First-principles data

Formula, Symmetry, System, Method, Remark, Result, observed
2H-carborundum, -, (0001)-plane biaxial strain: +3%, DFT-HSE06, -, computed smallest direct gap 4.671 eV, "unstrained SiC (3C, F-43m): smallest direct gap 6.0 eV (298 K)"
RhCo3, P-6m2, -, PET-OMat-S (machine-learned potential), -, energy relative to the Cmmm structure -20.77 meV/atom, -
ordered Hf0.5Zr0.5O2, Pc, (001)-plane biaxial strain: +3%, HSE06@PBE, -, computed smallest direct gap 5.599 eV, -
TaNb5N6, Cm, (001)-plane biaxial strain: +1.5%, DFT-PBE, -, longest distance from Ta to its first shell of neighbours 2.236 Å; strain normal to the (001) plane -0.942 %, -
GdRuNiSi2, I-4m2, -, DFT-PBE, -, computed band gap 0.00 eV, -
CuGaSSe, Cc, at 4 GPa, PET-OMat-S+D3(BJ) (machine-learned potential), -, volume 19.0 Å³/atom, -
Ga3PAs2, Cm, -2.4% uniaxial strain along [001], GFN1-xTB (tight binding), -, volume 23.2 Å³/atom, -
Ag4CuPdIn2, Pmm2, -, DFT-PBE, -, density of states within about 0.2 eV of the Fermi level 0.327 states/eV per atom; shear modulus (Hill average) 22.25 GPa; Young's modulus (Hill average) 61.86 GPa; Poisson's ratio (Hill average) 0.390; longitudinal speed of sound in a polycrystal 3.568 km/s; transverse speed of sound in a polycrystal 1.513 km/s, -
chalcopyrite copper gallium selenide, -, -0.5% [001] uniaxial strain, DFT-PBEsol, -, lowest optical phonon at the zone centre (negative if imaginary) 62.82 cm⁻¹, -
MgFeO2, P4/mmm, -, DFT (LDA), -, net magnetic moment 0.65 μB/atom, -
ordered GaP0.75As0.25, Amm2, +1.5% [100] uniaxial strain, DFT (LDA), -, computed band gap 1.17 eV, "GaP0.75As0.25 (alloy, F-43m): band gap 2.12 eV (300 K, indirect, single-crystal epitaxial film, optical measurement)"
SnSb2Te4, I-4m2, at 4 GPa, DFT (LDA), doubtful, density of states within about 0.2 eV of the Fermi level 0.253 states/eV per atom, -
GeSi3O8, Cmmm, -0.8% biaxial strain in the (001) plane, DFT-PBE, -, mean electron effective mass 0.43 m_e, -
ordered Sr0.5Ca0.5TiO3, I-42m, (001)-plane biaxial strain: -2.4%, DFT-HSE06, -, computed band gap 3.77 eV, -
TiRuIrAl, P4mm, -1% [110] uniaxial strain, DFT-PBEsol, -, volume 13.8 Å³/atom, -
SnBrI, -, two-dimensional crystal, PW91, -, computed band gap 2.23 eV, -
Ge3C, P3m1, -, GFN1-xTB (tight binding), -, bulk modulus 94 GPa, -
beta-silver(I) telluride, -, (001)-plane biaxial strain: +0.75%, DFT (LDA), -, density of states within about 0.4 eV of the Fermi level 0.152 states/eV per atom, -
K6NI3, Fm-3m, -, PET-MAD-S 1.6 (machine-learned potential), -, volume 43.3 Å³/atom, -
HfPtS4, P2/m, +1.5% [100] uniaxial strain, HSE06@PBE, -, computed band gap 1.33 eV, -
ordered InSe0.5S0.5, P-3m1, "P3m1 site ordering, fraction of unlike pairs = 0%", MACE-MPA-0+D3(BJ) (machine-learned potential), -, volume 28.8 Å³/atom, -
spinel mercury thiochromite, -, -, LDA (VWN), doubtful, density of states within about 0.4 eV of the Fermi level 0.124 states/eV per atom; spin polarisation near the Fermi level 45.82 %, -
AgInCr2O8, I-4, +0.8% biaxial strain in the (001) plane, DFT-PBE, doubtful, strain normal to the (001) plane -1.174 %, -
Ge2YGaTe5, R3m, -, DFT (LDA), without LO-TO splitting, highest zone-center phonon frequency 201 cm-1, -